Relaxed structures from a DFT study of these cases:
- a layer of atomic O on the Ru(0001) surface; 10.5 O atoms/nm²
- subsurface interstitial O under the Ru(0001) surface
- inward diffusion of O at the Ru(0001) surface
- outward diffusion of O at the Ru(0001) surface
- the transition state for diffusion of O into the Ru(0001) surface

They can include metastable forms, forms that only their symmetry keeps from distorting, and reference structures, such as a clean host or a free molecule. Many lattices were held, and may come from another functional. Learned potentials proposed many of the starting structures, and made any amorphous part.

A slab (6 O and 54 Ru atoms), relaxed in rev-vdW-DF2 with the first 18 atoms held:
60
Lattice="8.127 0 0 -4.0635 7.0382 0 0 0 24.2" pbc="T T F"
Ru 0 1.564 5.5
Ru 2.709 1.564 5.5
Ru 5.418 1.564 5.5
Ru -1.355 3.91 5.5
Ru 1.354 3.91 5.5
Ru 4.064 3.91 5.5
Ru -2.709 6.256 5.5
Ru 0 6.256 5.5
Ru 2.709 6.256 5.5
Ru 1.355 0.782 7.637
Ru 4.064 0.782 7.637
Ru 6.772 0.782 7.637
Ru 0 3.128 7.637
Ru 2.709 3.128 7.637
Ru 5.418 3.128 7.637
Ru -1.355 5.474 7.637
Ru 1.355 5.474 7.637
Ru 4.064 5.474 7.637
Ru 5.418 1.551 9.745
Ru -1.343 3.906 9.745
Ru 4.052 3.906 9.745
Ru 0.007 6.262 9.749
Ru 2.702 6.262 9.749
Ru 0.005 1.567 9.761
Ru 2.703 1.567 9.761
Ru 1.355 3.903 9.778
Ru -2.709 6.272 9.754
Ru 5.418 3.041 11.846
Ru 4.07 0.783 11.938
Ru 6.766 0.783 11.938
Ru 0.012 3.121 11.929
Ru 2.697 3.121 11.929
Ru -1.263 5.519 11.86
Ru 1.354 5.484 11.944
Ru 3.971 5.52 11.859
Ru 1.354 0.799 11.95
O -2.71 4.712 13.154
Ru 5.418 1.55 14.133
Ru 0.01 1.566 14.061
Ru 2.698 1.566 14.061
Ru 1.354 3.897 14.125
Ru 0.003 6.276 14.124
Ru 2.706 6.276 14.124
Ru -1.222 3.823 14.171
Ru 3.93 3.823 14.171
Ru -2.709 6.43 14.195
Ru 4.153 0.749 16.229
Ru 6.682 0.749 16.229
Ru 1.354 5.534 16.161
Ru 1.354 0.793 16.337
Ru 5.417 3.118 16.3
Ru 0.021 3.172 16.297
Ru 2.687 3.172 16.298
Ru -1.314 5.499 16.303
Ru 4.022 5.499 16.303
O -0.123 1.556 17.465
O 2.832 1.556 17.465
O -1.31 3.94 17.533
O 4.019 3.94 17.533
O -2.71 6.255 17.523

A slab (6 O and 54 Ru atoms), relaxed in rev-vdW-DF2 with the first 18 atoms held:
60
Lattice="8.127 0 0 -4.0635 7.0382 0 0 0 24.2" pbc="T T F"
Ru 0 1.564 5.5
Ru 2.709 1.564 5.5
Ru 5.418 1.564 5.5
Ru -1.355 3.91 5.5
Ru 1.354 3.91 5.5
Ru 4.064 3.91 5.5
Ru -2.709 6.256 5.5
Ru 0 6.256 5.5
Ru 2.709 6.256 5.5
Ru 1.355 0.782 7.637
Ru 4.064 0.782 7.637
Ru 6.772 0.782 7.637
Ru 0 3.128 7.637
Ru 2.709 3.128 7.637
Ru 5.418 3.128 7.637
Ru -1.355 5.474 7.637
Ru 1.355 5.474 7.637
Ru 4.064 5.474 7.637
Ru 5.418 1.504 9.715
Ru -1.306 3.938 9.711
Ru 4.015 3.939 9.711
Ru 0.011 1.56 9.777
Ru 2.698 1.56 9.777
Ru 1.354 3.903 9.792
Ru -2.709 6.272 9.777
Ru -0.005 6.26 9.784
Ru 2.714 6.26 9.784
Ru 5.418 3.13 11.58
Ru 4.067 0.776 11.939
Ru 6.769 0.776 11.939
Ru 0.003 3.14 11.947
Ru 2.706 3.14 11.947
Ru -1.346 5.477 11.932
Ru 4.055 5.477 11.932
Ru 1.355 0.781 11.998
Ru 1.355 5.482 11.982
O 5.419 3.154 13.462
Ru 0.004 1.57 14.11
Ru 2.706 1.57 14.11
Ru -2.709 6.266 14.122
Ru -0.035 6.287 14.137
Ru 2.744 6.287 14.137
Ru 1.355 3.87 14.152
Ru -1.184 4.012 14.247
Ru 3.894 4.012 14.246
Ru 5.419 1.408 14.252
Ru 1.355 5.516 16.194
Ru 4.144 0.725 16.307
Ru 6.694 0.725 16.307
Ru 1.355 0.776 16.338
Ru 0.031 3.135 16.323
Ru 2.679 3.135 16.323
Ru 5.418 3.101 16.348
Ru -1.309 5.5 16.337
Ru 4.019 5.499 16.337
O -0.095 1.537 17.523
O 2.806 1.538 17.523
O -2.709 6.246 17.544
O -1.294 3.928 17.556
O 4.003 3.928 17.556
